Calculated properties

compound & symmetry & system & method & result \\
\hline
CsScS2 & P63/mmc & - & LDA & lowest optical phonon frequency at Γ (imaginary shown as negative) 53.04 1/cm; ε_∞ (isotropic average) 6.433; direction-averaged n(0) 2.536; extraordinary minus ordinary refractive index -0.221 \\
LaLuO3 & P3m1 & 12 GPa & PET-OMat-S (machine-learned potential) & lowest optical phonon frequency at Γ (imaginary shown as negative) 110.2 1/cm; average lattice thermal conductivity at room temperature 8.685 W/(m·K); κ_L (⊥ c, 300 K) 8.251 W/(m·K); c-axis lattice thermal conductivity at room temperature 9.553 W/(m·K); direction-averaged lattice contribution to the thermal conductivity at room temperature with every element isotopically pure 8.687 W/(m·K) \\